DFT results

perovskite BaTiO3 with 4 Sr for Ba and 4 Zr for Ti in 8 formula units, one quasi-random cell, stress-free, space group P1, pseudocubic axes a ≤ b ≤ c / PBEsol on r2SCAN+rVV10 geometries (remark: not checked against measurements) / avg. Ti Born effective charge (BEC, aa component) 6.10 e / ⟨Z*bb⟩ of Ti 5.89 e / mean Ti Born charge Z* parallel to the c axis 5.79 e / avg. Zr Born effective charge (BEC, aa component) 6.35 e / ⟨Z*bb⟩ of Zr 6.32 e / mean Zr Born charge Z* parallel to the c axis 6.24 e
In/V co-substituted rutile TiO2 (1 In and 1 V per 16 f.u., each replacing one Ti), lowest-energy configuration found, relaxed to zero stress, space group Cm, parent rutile axes with a ≤ b / PBEsol on r2SCAN+rVV10 geometries (remark: not checked against measurements) / avg. Ti Born effective charge (BEC, aa component) 6.04 e / ⟨Z*bb⟩ of Ti 6.04 e / mean Ti Born charge Z* parallel to the c axis 7.36 e / avg. In Born effective charge (BEC, aa component) 4.05 e / ⟨Z*bb⟩ of In 4.05 e / mean In Born charge Z* parallel to the c axis 3.94 e
(Pb, F) co-doped anatase TiO2 (1 Pb_Ti + 2 F_O in 16 f.u.), lowest-energy configuration found, relaxed to zero stress, space group P-4m2, parent anatase axes with a ≤ b / PBEsol on r2SCAN+rVV10 geometries (remark: not checked against measurements) / avg. Ti Born effective charge (BEC, aa component) 6.32 e / ⟨Z*bb⟩ of Ti 6.32 e / mean Ti Born charge Z* parallel to the c axis 5.65 e / avg. Pb Born effective charge (BEC, aa component) 3.18 e / ⟨Z*bb⟩ of Pb 3.18 e / mean Pb Born charge Z* parallel to the c axis 3.85 e